Simulation summary

N₃Cl (Cmc2₁), at 4 GPa; LDA; hole effective mass (harmonic mean over directions) 3.637 m₀
Au₇Ag₂ (P3̄1m); BEEF-vdW; formation energy from the elements -0.03 eV atom⁻¹
Bi3MnFeSb3O14 (R-3m); PET-OMat-S (machine-learned potential) (remark: not the ground state); G_Hill 71.82 GPa; aggregate Young's modulus Y (VRH) 184.7 GPa; C11 238.6 GPa; C12 93.16 GPa; C13 103.6 GPa; C33 217.8 GPa
Ga₆AlInAs₇Sb (Cm), uniaxial strain ε = -0.5% along [001]; optB86b-vdW; computed lowest direct band-gap energy E_dir 0.199 eV
Mn₃Fe₂Co₂ (R3m); r2SCAN; density of electronic states g(E) within roughly 0.2 eV on either side of the Fermi level 1.420 states/eV per atom
TiMo3N4 (P2/m), +3% biaxial strain in the (001) plane; r2SCAN; unit-cell edge length a 5.081 Å; lattice parameter b 2.944 Å; cell parameter along the c axis 5.536 Å; mass per unit volume 7.855 g/cm³; mean nearest-neighbour distance 2.174 Å; shortest bond length from Ti to its first coordination sphere 2.157 Å
TiIrSi (Pnma); rev-vdW-DF2 (remark: doubtful: it includes the strain energy of another functional's geometry); formation energy from the elements -0.95 eV atom⁻¹
Ge3Si3N8 (R3), +3% uniaxial strain along [0001]; LC-ωPBE; computed bandgap 10.20 eV
Ca2Pt2In (C2/c), +0.5% biaxial strain in the (100) plane; r2SCAN; V/N 22.7 A^3/atom
LiO (F4̄3m); MACE-MPA-0 (machine-learned potential); energy per atom referenced to the P63/mmc structure 510.9 meV/atom
Ru₃PtAl₄ (R3̄m), biaxial ε_∥ = +0.75%, (0001) plane; PET-OMat-S (machine-learned potential); V/N 13.8 A^3/atom
ZrSn₂S₂Se₄ (Cm), at 2 GPa; rev-vdW-DF2; V/N 23.7 A^3/atom